Calculated properties

* Co(acac)3 adsorbed on Si-terminated CoSi2(111) precovered with 4.0 CH3 per nm², 1.49 nm² cell, acac: acetylacetonate: optB88-vdW//rev-vdW-DF2 (remark: the same calculation in rev-vdW-DF2 missed its lab check on clean surfaces; it binds differently on the clean surface) change in adsorbate binding energy from the clean surface (positive = weakened, negative = strengthened) 0.01 eV
* F-covered GaN(10-10) at a coverage of 6.1 F atoms/nm², starting from the clean surface, reaction HF(g) → F(surface) + 1/2 H2(g), 0.99 nm² supercell: RPBE//r2SCAN+rVV10 (remark: not checked against measurements; a rebuilt layer, which a real surface needn't reach) coverage-averaged reaction energy, 0 → this coverage -0.36 eV
* wurtzite AlN (P63mc), B on Al's site next to Ca on Al's site, charge 0, spin 1/2, about Cs symmetry, nucleus: B with 3 N at 1.44 to 1.54 Å, part of the defect, 2.84 Å from the atom with the most spin: DD-PBE0 on HSE06 geometries ¹¹B isotropic HFCC 0.46 MHz, ¹¹B anisotropic hyperfine constant b (A∥ = a + 2b) 0.57 MHz, ¹¹B nuclear quadrupole coupling eQV_zz/h 3.41 MHz, spin density integrated over the atom's Voronoi cell -0.001 electrons
* a-Ga-Zn-O (cation ratio Ga:Zn = 1:5), O atom (neighbours Ga at 1.88 Å (which has 4 O), Zn at 1.97 Å (4 O), Zn at 2.01 Å (3 O), Zn at 2.03 Å (4 O); 3.19 Å from the defect) at an O vacancy (charge +2; the missing O was bonded to 2 Ga and 1 Zn; nearest metals Zn at 2.3 Å, Ga at 2.9 Å, Ga at 2.9 Å, Zn at 3.0 Å and Zn at 3.2 Å): LAK on r2SCAN geometries (remark: such values missed their lab check; a learned potential made the glass; includes a lasting rearrangement of the glass) electric quadrupole coupling constant C_Q of the O-17 nucleus 1.27 MHz, asymmetry parameter η of the electric field gradient tensor 0.53
* (001)-oriented polar orthorhombic Hf₀.₅Zr₀.₅O₂ (space group Pca2_1) between short-circuited titanium-terminated TiN(111) electrodes, 8 cation planes thick, ordered alloy, rock-salt TiN strained to fit the film, abrupt single-domain model, polarization counted from cubic fluorite, polarized from bottom to top, with one added O atom between cation planes 4 and 5 from the bottom, one per 79 Å², neutral cell: PBEsol on r2SCAN+rVV10 geometries (remark: not checked against measurements; the added atom left the layer that it was put in; the film became distorted at an interface) formation energy of the added O, relative to O₂ at 0 K, uncorrected -4.35 eV
* β-Si₃N₄, oxygen–oxygen defect pair (Oᵢ–Oᵢ), total spin moment of 0 μB in the -2 charge state and 1 μB in the -3 charge state, with a metastable structure in the -2 charge state: HISS (remark: a lower electronic state was found; one charge is never the lowest (negative U); the pair isn't bound at some charges; such barriers missed their lab check, and real ones can be far lower) classical barrier for electron capture at charge state -2 (configuration-coordinate diagram) 0.23 eV
* m-HfO₂, lithium–silicon defect pair (Liᵢ–Si_Hf), charge 0, spin 1/2, about C1 symmetry, nucleus: O with 1 Li at 2.04 Å and 3 Hf at 2.10 to 2.15 Å, 2.87 Å from the atom with the most spin: r2SCAN on HSE06 geometries (remark: this charge is never the stable one; in a test radical the isotropic part was over 25% off the all-electron value) ¹⁷O hyperfine coupling (Axx + Ayy + Azz)/3 -36.8 MHz, uniaxial hyperfine constant b of the oxygen-17 nucleus (A∥ = a + 2b) -5.14 MHz
* Ge on Si's site near the interface of SiO2 on Si0.75Ge0.25(001) strained to Si, 5.8 Å into the amorphous SiO2 from interface 1, at a site bonded to 4 O: TASK (remark: one site in one model; shallow levels aren't counted) lowest-energy charge state over the entire Si₀.₇₅Ge₀.₂₅ bandgap 0.00 e
* orthorhombic Mo₂C (Pbcn), antimony at the molybdenum position (SbMo): r²SCAN Sb Bader charge 0.50 e, local magnetic moment on Sb 0 μ_B, Ω_rel 5.1 Å³, d_min(Sb-C) 2.28 Å, d_min(Sb-Mo) 2.78 Å
* alpha-Al2O3 (R-3c), Bi on Al's site, charge +1, spin 1/2, about C3 symmetry, nucleus: Al with 6 O at 1.84 to 2.01 Å, 2.93 Å from the atom with the most spin: HSE (remark: the isotropic part lacks core polarization) isotropic ²⁷Al HFCC -3.28 MHz, axial part b of the aluminum-27 hyperfine interaction (A∥ = A_iso + 2b) 0.31 MHz
* cubic AlRh (Pm-3m), silver diffusing by the vacancy mechanism, substitutional on the Al site, paired with V_Al: optB86b-vdW on r2SCAN geometries (remark: not checked against measurements; activation energies built on it missed their lab check) migration barrier in all three dimensions 2.42 eV, maximum saddle-point energy of the dopant-moving jumps, with the lowest dopant–vacancy pair as zero 2.42 eV
* decomposition SiHN(CH₃)₂* → N(CH₃)₂* + SiH* on MoSi₂(110) (tetragonal, Mo/Si-terminated): r2SCAN+rVV10//rev-vdW-DF2 (remark: not checked against measurements) reaction energy relative to isolated adsorbed species, without coadsorbate interactions 0.20 eV
* F_O defect in a-In-Ga-Zn-O with a cation ratio of In:Ga:Zn = 1:1:4: HSE06 (relaxed in HSE06) (remark: a learned potential made the glass; not checked against measurements; a lower hop is often missed; one hop doesn't show how mobile it is) site-to-site standard deviation of the lowest single-hop migration barrier of F in charge state +1 0.65 eV
* amorphous InGaZnO_x (In/Ga/Zn molar ratio 4/1/1), O atom (bonded to 1 In and 2 Zn; 3.32 Å from the defect) at interstitial H (charge +1; as a hydroxyl; nearest metals Ga at 2.7 Å, Ga at 2.7 Å, In at 2.8 Å, In at 2.8 Å and In at 3.0 Å): LAK on r2SCAN geometries (remark: such values missed their lab check; a learned potential made the glass) electric quadrupole coupling constant C_Q of the O-17 nucleus 5.00 MHz
* amorphous In-Ga-Zn oxide (In:Ga:Zn = 1:3:6), Zn atom (bonded to 4 O; 3.57 Å from the defect) at an O vacancy with one H 2.5 Å away (charge -1; as H on metal; the missing O was bonded to 1 Ga and 2 Zn; the metals nearest to the vacant site are Zn at 1.3 Å, Ga at 1.7 Å, Ga at 2.8 Å, Zn at 2.9 Å and Zn at 3.4 Å): r²SCAN (remark: such values missed their lab check; a learned potential made the glass; metals trap two of the electrons, and in HSE06 such forms are almost never as stable as charge +1) ⁶⁷Zn C_Q -13.5 MHz, asymmetry parameter η of the electric field gradient tensor 0.59
* CH₃CHOH on the methylcyclopentadienyl-modified Ir(111) slab (initial MeCp surface density 1.9 per nm²), supercell area of 1.61 nm²: RPBE//rev-vdW-DF2 (remark: the same calculation in rev-vdW-DF2 missed its lab check on clean surfaces) formation energy w.r.t. CH₄(g) + H₂O(g) + H₂(g) 2.63 eV
* reaction Ni(Me-amd)2* → Ni(CH3NC(CH3)NCH2)(Me-amd)* + H* on Ni/Si-terminated NiSi(111) precovered with 2.6 H per nm², 1.54 nm² cell, Me-amd: N,N'-dimethylacetamidinate: harmonic transition-state theory on rev-vdW-DF2 (remark: this method missed its lab check on clean surfaces' barriers; may be too fast, as any rise to the separated fragments isn't counted) log10 k_fwd (s⁻¹) at 200 °C 3.4, log10 k_fwd (s⁻¹) at 300 °C 5.1, log10 k_fwd (s⁻¹) at 400 °C 6.3, log10 of the reactive sticking coefficient at 300 °C, neglecting site blocking by the layer 0.0
* Pca2₁ HfO₂ with 6.25% Gd on cation sites, compensated by vacancies on 1.56% of O sites, (111) epitaxial film, biaxial strain of +2%, alloy modelled by one Hf₃₀Gd₂O₆₃ SQS, spatially uniform switching where the spacer layers turn polar and the polar layers turn into spacers: r2SCAN+rVV10 (remark: not checked against measurements; another path to the same state is lower) polarization reversal barrier 70.4 meV per formula unit
* the reaction AlH3I* → AlH3* + I* on Al/Cu-terminated η2-CuAl(001) (axes b < c < a): harmonic transition-state theory on r2SCAN+rVV10//rev-vdW-DF2 (remark: the same calculation in rev-vdW-DF2 missed its lab check on barriers) log10 k_fwd (s⁻¹) at 200 °C 8.5, log10 k_fwd (s⁻¹) at 300 °C 9.1, log10 k_fwd (s⁻¹) at 400 °C 9.6, 300 °C reverse rate constant per site at unit coverages, log10(k/s⁻¹) 9.4
* IrO2 (P42/mnm), He migration by the interstitial mechanism: RPBE on rescaled r2SCAN geometries (remark: not checked against measurements) classical migration barrier in the [001] direction (no zero-point correction) 0.05 eV, activation energy for migration parallel to [001] including r2SCAN zero-point energy 0.04 eV
* CdTe (F-43m) with Na on 6.25% of the Cd sites (9.0×10²⁰ cm⁻³), periodic array of neutral dopants, at the undoped r2SCAN+rVV10 lattice, no spin-orbit coupling: r²SCAN (remark: not checked against measurements) number of free holes per dopant atom 1
* the reaction MoCp2Cl2* → MoCp2Cl* + Cl* on Mo(110) precovered with 11.4 H per nm², 1.75 nm² cell: RPBE//rev-vdW-DF2 (remark: any barrier to entering the layer is left out; the top lies below the separated reactants or products) energy of the activated complex relative to the reactant in the gas phase -0.69 eV
* cubic Zn₃MgSe₄ (P-43m), phosphorus interstitial (Pᵢ), ordered alloy: r²SCAN QTAIM charge of the P atom with the defect in the +1 charge state -0.10 e, QTAIM charge of the P atom with the defect in the 0 charge state -0.41 e, QTAIM charge of the P atom with the defect in the -1 charge state -0.77 e
* H₃PO₄-promoted aqueous hydrolysis of the Si-Si bond of SiH(SiH₃)F-SiH₃ (Si cluster model), 3 extra explicit H2O, [etchant] = 1 M, associative pathway: ωB97M-V/SMD//B3LYP-D4 (remark: this method missed its lab check) Gibbs energy of activation at 25 °C taken as the largest increase from the reactants or any preceding minimum 104.2 kJ/mol, log10 of the Eyring rate constant per bond (s⁻¹) at 25 °C and 1 M etchant -5.5, base-10 logarithm of the second-order rate constant per bond in L/(mol·s) from the Eyring equation at 25 °C and infinite dilution -5.5
* bare (110)-oriented tantalum surface, ordered monolayer of the amine C18H39N (R-NH2 → RNH2*, R = octadecyl), coverage 3.72 molecules nm⁻², 2 per surface cell: rev-vdW-DF2 (remark: this kind of calculation missed its lab check) monolayer height, measured from the uncoated surface's highest atom to the molecules' highest atom with H omitted 17.1 Å
* isolated slab of 6 cation layers cleaved from bulk rutile GeO₂ (P42/mnm) along the (110) plane, 2×1, no adsorbates, 2 N_O + 1 V_O / 36 Å², dopants in cation layer 2 counted from the surface: r2SCAN on r2SCAN+rVV10 geometries (remark: the same calculation in r2SCAN+rVV10 missed its lab check) seg. energy w.r.t. film centre (negative = favourable) -0.257 eV per N
* BOC(CF₃)(CHC(CF₃)(O))* dissociation to B* + hfac* on the (100) facet of rhodium, hfac: hexafluoroacetylacetonate: optB88-vdW//rev-vdW-DF2 (remark: not checked against measurements) reaction energy relative to isolated adsorbed species, without coadsorbate interactions 0.16 eV
* B1 MgO, boron at the oxygen position (BO), neutral charge state, spin moment 3 μB, defect density 1×10²⁰ cm⁻³: HSE06 (partly with r2SCAN force constants) + T-matrix and Boltzmann transport (remark: the same calculation in r2SCAN missed its lab check; leaves out scattering by the defect's spin or reorientation) average phonon-defect scattering rate at 2 THz due to force-constant changes only 0.073 ns⁻¹, average phonon-defect scattering rate at 3 THz due to force-constant changes only 0.46 ns⁻¹, average phonon-defect scattering rate at 4 THz due to force-constant changes only 1.9 ns⁻¹, average phonon-defect scattering rate at 6 THz due to force-constant changes only 18 ns⁻¹, average phonon-defect scattering rate at 8 THz due to force-constant changes only 140 ns⁻¹, average phonon-defect scattering rate at 12 THz due to force-constant changes only 130 ns⁻¹
* monoclinic B₄C (Cm), manganese interstitial (Mnᵢ): DD-RSH-CAM (remark: a lower state may be missing; this method missed its lab check on levels) ZPL position for electron capture by a center of charge +2 2.12 eV, reorganization energy for electron capture by the q = +2 defect 0.37 eV, mean phonon energy Eph for capture of an electron by the +2 charge state 57 meV, lower bound on the HR factor for electron capture at charge +2 6.4, classical electron capture barrier ΔEb (initial charge +2) 2.10 eV, PL band maximum ħω_max for radiative capture of a CBM electron in charge state +2 1.75 eV
* a-In-Zn-O (cation ratio In:Zn = 1:2), Zn atom (bonded to 4 O at 1.95 to 2.07 Å) (the lower in coupling of 2 such), defect-free, melt-quenched sample 6: LAK on r2SCAN geometries (remark: such values missed their lab check; a learned potential made the glass; the sign means little, as η is near 1) ⁶⁷Zn C_Q 16.3 MHz
* amorphous Hf2Si2O5N2, reaction Si-N + HBr → Si-Br + H-N of one molecule with one Si-N bond, at one 1.69 Å bond picked for a low transition state, with the attacked Si bonded to 3 O and 1 N, and the leaving N to 1 Si and 3 Hf at angles of 95°, 97° and 138° to the bond: r2SCAN on r2SCAN+rVV10 geometries (remark: the same calculation in r2SCAN+rVV10 missed its lab check on reaction energies; a learned potential made the glass; the search is unsure in glasses with a metal; the molecule splits at another bond first; the attacked bond doesn't fully break) E(product) − E(empty glass) − E(free molecule) 0.49 eV
* tetragonal (P42/nmc) HfO2 with Sr on 3.12% of the cation sites and Nb on 6.25% of the cation sites, stress-free, one quasi-random Hf29Nb2SrO64 cell: r2SCAN+rVV10 (remark: this method missed its lab check; the tetragonal cell is distorted, and is tetragonal only on average) mean static relative permittivity at constant strain 29.0, lowest eigenvalue of the clamped static dielectric tensor 22.6, middle eigenvalue of the static dielectric tensor at fixed strain 30.6, maximum principal value of the clamped static dielectric tensor (constant strain) 33.8